DFT results

Task: estimate the r2SCAN+rVV10 result for the 155Gd Mössbauer spectrum of GdCsS4 (space group P4/nbm).
Answer: isomer shift against a source in SmPd3 (Gd) 0.57 mm/s, quadrupole coupling (Gd) 1.66 mm/s, field gradient Vzz (Gd) 3.77 ×10²¹ V/m² and field gradient's asymmetry (Gd) 0.00